Simulation summary

Within transition-state theory on rev-vdW-DF2//r²SCAN+rVV10, the reaction Ru(tmm)(CO)3 → Ru(tmm)(CO)2* + CO (Ru(tmm)(CO)3 = tricarbonyl(trimethylenemethane)ruthenium) at a full inhibitor layer of acetic acid (bound by AcOH + OH* → C2H3O2* + H2O; 4.1 per nm²) on amorphous MoO3 with 4.1 OH per nm² (a model of molybdenum's native oxide) (1.46 nm² cell, gas at 10 Pa) (remark: not checked against measurements; a structure isn't fully relaxed; from a constrained structure, not a true saddle; one patch of a glass that a learned potential made; the reference layer relaxed to a lower form; with estimated vibrations) is found to have a base-10 logarithm of the per-site net rate in s⁻¹ at 250 °C, assuming no competing reactions of -12.2 and a base-10 logarithm of the per-site net rate in s⁻¹ at 350 °C, assuming no competing reactions of -10.2.
Within transition-state theory on HSE06-D3(BJ)//r²SCAN+rVV10, the reaction MoO2Cl2 → MoO2Cl* + Cl* at a full inhibitor layer of butylphosphonic acid (bound by BuPO3H2 → PC4H10O3* + H*; 2.8 per nm²) on wz-CoO(0001) with 5.7 bridging OH nm⁻², as a model of the native oxide on cobalt (1.40 nm² cell, gas at 10 Pa) (remark: not checked against measurements; the product can fall back, so it assumes a further step that takes 1 s; with estimated vibrations) is found to have a base-10 logarithm of the per-site net rate in s⁻¹ at 250 °C, assuming no competing reactions of -5.1, a base-10 logarithm of the per-site net rate in s⁻¹ at 400 °C, assuming no competing reactions of -6.9 and a base-10 logarithm of the per-site net rate in s⁻¹ at 550 °C, assuming no competing reactions of -8.0.
Within transition-state theory on r²SCAN+rVV10, the reaction [C5H7O2]* + Ru(chd)(CO)3 → [C5H7O2]Ru(chd)(CO)2* + CO (Ru(chd)(CO)3 = tricarbonyl(1,3-cyclohexadiene)ruthenium) at a full inhibitor layer of acetylacetone (enol) (bound by Hacac → C5H7O2* + ½ H2; 2.7 per nm²) on bare Cu(111) (1.48 nm² cell, gas at 10 Pa) (remark: not checked against measurements; a structure isn't fully relaxed; from a constrained structure, not a true saddle; the final products' energy is unknown; with estimated vibrations) is found to have a base-10 logarithm of the per-site net rate in s⁻¹ at 150 °C, assuming no competing reactions of -22.1, a base-10 logarithm of the per-site net rate in s⁻¹ at 250 °C, assuming no competing reactions of -17.9 and a base-10 logarithm of the per-site net rate in s⁻¹ at 350 °C, assuming no competing reactions of -15.1.
The reaction Si-H* + Ru(EtCp)2 → Si-Ru(EtCp)* + EtCpH (Ru(EtCp)2 = bis(ethylcyclopentadienyl)ruthenium) at a full inhibitor layer of butanethiol (bound by BuSH + NH2* → C4H9S* + NH3; 3.4 per nm²), less one molecule per cell, on Si(100)-(2×1), with one NH2 and one H on each dimer, and every NH2 on the same side of the row (1.18 nm² cell, gas at 10 Pa) was studied in transition-state theory on optB88-vdW//r²SCAN+rVV10 (remark: not checked against measurements; a spectator ligand has slipped on or left its metal; an unconfirmed saddle; crowded by its periodic images; its electronic state is in doubt; the separated products may be too high; with estimated vibrations), where its base-10 logarithm of the per-site net rate in s⁻¹ at 150 °C, assuming no competing reactions equals -16.4, its base-10 logarithm of the per-site net rate in s⁻¹ at 250 °C, assuming no competing reactions equals -12.5 and its base-10 logarithm of the per-site net rate in s⁻¹ at 350 °C, assuming no competing reactions equals -10.9.
Within transition-state theory on rev-vdW-DF2//r²SCAN+rVV10, the reaction Ir(acac)3 → IrC5H7O2* + C5H7O2* + C5H7O2* (in which further bonds part too; Ir(acac)3 = tris(acetylacetonato)iridium) on clean TiN(100) surface (1.78 nm² cell, gas at 10 Pa) (remark: this method missed its lab check on sticking probabilities; a structure isn't fully relaxed; other bonds change too; the adsorbed molecule has a nearly broken bond) is found to have a base-10 logarithm of the per-site net rate in s⁻¹ at 150 °C, assuming no competing reactions of 4.1, a base-10 logarithm of the per-site net rate in s⁻¹ at 250 °C, assuming no competing reactions of 4.0, a base-10 logarithm of the per-site net rate in s⁻¹ at 350 °C, assuming no competing reactions of 4.0 and a base-10 logarithm of the per-site net rate in s⁻¹ at 450 °C, assuming no competing reactions of 3.9.
The reaction Si-H* + Ru(EtCp)2 → Si-Ru(EtCp)* + EtCpH (Ru(EtCp)2 = bis(ethylcyclopentadienyl)ruthenium) on β-Si3N4(0001) with 6.0 Si-H/nm² and 6.0 NH/nm² (1.50 nm² cell, gas at 10 Pa) was studied in transition-state theory on optB88-vdW//r²SCAN+rVV10 (remark: r2SCAN+rVV10 missed its lab check on sticking probabilities), where its base-10 logarithm of the per-site net rate in s⁻¹ at 150 °C, assuming no competing reactions equals -21.0, its base-10 logarithm of the per-site net rate in s⁻¹ at 250 °C, assuming no competing reactions equals -17.2, its base-10 logarithm of the per-site net rate in s⁻¹ at 350 °C, assuming no competing reactions equals -14.5 and its base-10 logarithm of the per-site net rate in s⁻¹ at 450 °C, assuming no competing reactions equals -12.6.
The reaction HfCl4 → HfCl3* + Cl* at a full inhibitor layer of butyltrihydroxysilane (bound by Si(nBu)(OH)3 + OH* → SiC4H11O3* + H2O; 4.2 per nm²), less one molecule per cell, on a-HfO2 slab with 6.7 surface OH per nm² (1.19 nm² cell, gas at 10 Pa) was studied in transition-state theory on ωB97M-V//r²SCAN+rVV10 (remark: not checked against measurements; from a constrained structure, not a true saddle; one patch of a glass that a learned potential made; other bonds change too; the inhibitors move aside, over an unknown barrier; the product can fall back, so it assumes a further step that takes 1 s; the reference layer relaxed to a lower form; the top may be a constrained point on the way into the layer; with estimated vibrations), where its base-10 logarithm of the per-site net rate in s⁻¹ at 150 °C, assuming no competing reactions equals 1.2, its base-10 logarithm of the per-site net rate in s⁻¹ at 250 °C, assuming no competing reactions equals 1.0 and its base-10 logarithm of the per-site net rate in s⁻¹ at 350 °C, assuming no competing reactions equals 0.8.
Within transition-state theory on optB88-vdW//r²SCAN+rVV10, the reaction C8H20NSi* + H2O → SiMe2(nBu)(NMe2) + OH* at a full inhibitor layer of butyl(dimethylamino)dimethylsilane (bound by SiMe2(nBu)(NMe2) → SiC8H20N* + ½ H2; 2.0 per nm²) on bare W(110) (1.48 nm² cell, gas at 10 Pa) (remark: r2SCAN+rVV10 missed its lab check on layers' densities and losses; a higher saddle may lie on the way; the loss may only thin the layer) is found to have a base-10 logarithm of the per-site net rate in s⁻¹ at 150 °C, assuming no competing reactions of -5.1, a base-10 logarithm of the per-site net rate in s⁻¹ at 250 °C, assuming no competing reactions of -4.0, a base-10 logarithm of the per-site net rate in s⁻¹ at 350 °C, assuming no competing reactions of -3.2 and a base-10 logarithm of the per-site net rate in s⁻¹ at 450 °C, assuming no competing reactions of -2.6.
The reaction [C4H9O3P]H* + Hf(MeCp)2Me(OMe) → [C4H9O3P]Hf(MeCp)2(OMe)* + CH4 (Hf(MeCp)2Me(OMe) = methoxo(methyl)bis(methylcyclopentadienyl)hafnium) at a full inhibitor layer of butylphosphonic acid (bound by BuPO3H2 + OH* → PC4H10O3* + H2O; 3.4 per nm²) on a-SiO2 slab with 4.1 surface OH per nm² (1.45 nm² cell, gas at 10 Pa) was studied in transition-state theory on r²SCAN+rVV10 (remark: not checked against measurements; a spectator ligand has slipped on or left its metal; from a constrained structure, not a true saddle; one patch of a glass that a learned potential made; the separated products may be too high; the slab has a lower form; the top may be a constrained point on the way into the layer; with estimated vibrations), where its base-10 logarithm of the per-site net rate in s⁻¹ at 150 °C, assuming no competing reactions equals -10.4, its base-10 logarithm of the per-site net rate in s⁻¹ at 250 °C, assuming no competing reactions equals -8.9 and its base-10 logarithm of the per-site net rate in s⁻¹ at 350 °C, assuming no competing reactions equals -8.0.
Within transition-state theory on optB88-vdW//r²SCAN+rVV10, the reaction [C2H3O2]* + Mo(PhEt)2 → [C2H3O2]Mo(PhEt)* + PhEt (Mo(PhEt)2 = bis(ethylbenzene)molybdenum) at a full inhibitor layer of acetic acid (bound by AcOH + OH* → C2H3O2* + H2O; 5.4 per nm²) on a-Al2O3 slab with 7.2 surface OH per nm² (1.11 nm² cell, gas at 10 Pa) (remark: not checked against measurements; an unconfirmed saddle; one patch of a glass that a learned potential made; the reference layer relaxed to a lower form; the slab has a lower form; with estimated vibrations) is found to have a base-10 logarithm of the per-site net rate in s⁻¹ at 150 °C, assuming no competing reactions of -6.7 and a base-10 logarithm of the per-site net rate in s⁻¹ at 250 °C, assuming no competing reactions of -5.8.
Within transition-state theory on r²SCAN+rVV10, the reaction Hf(OiPr)4 → Hf(OiPr)3* + OiPr* (Hf(OiPr)4 = tetraisopropoxohafnium) on distorted cubic TaN(100), bare (1.54 nm² cell, gas at 10 Pa) (remark: this method missed its lab check on sticking probabilities; a structure isn't fully relaxed; the ideal slab's distortion is peculiar to this cell; the product can fall back, so it assumes a further step that takes 1 s; with estimated vibrations) is found to have a base-10 logarithm of the per-site net rate in s⁻¹ at 150 °C, assuming no competing reactions of -9.3, a base-10 logarithm of the per-site net rate in s⁻¹ at 250 °C, assuming no competing reactions of -7.6, a base-10 logarithm of the per-site net rate in s⁻¹ at 350 °C, assuming no competing reactions of -6.5 and a base-10 logarithm of the per-site net rate in s⁻¹ at 450 °C, assuming no competing reactions of -5.7.
The reaction C12H28NSi* → CH2* + C11H26NSi* at a full inhibitor layer of (dimethylamino)dimethyl(octyl)silane (bound by SiMe2(nOct)(NMe2) → SiC12H28N* + ½ H2; 2.6 per nm²) on bare Mo(110) surface (1.54 nm² cell) was studied in transition-state theory on optB88-vdW//r²SCAN+rVV10 (remark: r2SCAN+rVV10 missed its lab check on layers' densities and losses; an unconfirmed saddle; faster ways of decomposing weren't searched; the product can fall back, so it assumes a further step that takes 1 s; the products may lie far above their lowest places; with estimated vibrations), where its base-10 logarithm of the per-site net rate in s⁻¹ at 150 °C, assuming no competing reactions equals -4.6, its base-10 logarithm of the per-site net rate in s⁻¹ at 250 °C, assuming no competing reactions equals -3.7, its base-10 logarithm of the per-site net rate in s⁻¹ at 350 °C, assuming no competing reactions equals -3.1 and its base-10 logarithm of the per-site net rate in s⁻¹ at 450 °C, assuming no competing reactions equals -2.7.
Within transition-state theory on optB88-vdW//r²SCAN+rVV10, the reaction HfCl4 → HfCl3* + Cl* at a full inhibitor layer of 1-octanethiol (bound by OctSH → C8H17S* + ½ H2; 5.7 per nm²) on bare Ru(0001) surface (1.57 nm² cell, gas at 10 Pa) (remark: not checked against measurements; from a constrained structure, not a true saddle; the final products' energy is unknown; the top may be a constrained point on the way into the layer; with estimated vibrations) is found to have a base-10 logarithm of the per-site net rate in s⁻¹ at 150 °C, assuming no competing reactions of -35.7, a base-10 logarithm of the per-site net rate in s⁻¹ at 250 °C, assuming no competing reactions of -28.9 and a base-10 logarithm of the per-site net rate in s⁻¹ at 350 °C, assuming no competing reactions of -24.3.
The reaction O-H* + Hf(NMe2)4 → O-Hf(NMe2)3* + HNMe2 (Hf(NMe2)4 = tetrakis(dimethylamido)hafnium) at a full inhibitor layer of butanethiol (bound by BuSH + OH* → C4H9S* + H2O; 5.8 per nm²), less one molecule per cell, on OH-terminated hexagonal La2O3(0001) at a coverage of 10.0 OH nm⁻² (1.20 nm² cell, gas at 10 Pa) was studied in transition-state theory on HSE06-D3(BJ)//r²SCAN+rVV10 (remark: not checked against measurements; from a constrained structure, not a true saddle; the final products' energy is unknown; the slab has a lower form; the surface has many forms, and lower ones may exist; with estimated vibrations), where its base-10 logarithm of the per-site net rate in s⁻¹ at 150 °C, assuming no competing reactions equals -58.0, its base-10 logarithm of the per-site net rate in s⁻¹ at 250 °C, assuming no competing reactions equals -48.4 and its base-10 logarithm of the per-site net rate in s⁻¹ at 350 °C, assuming no competing reactions equals -41.9.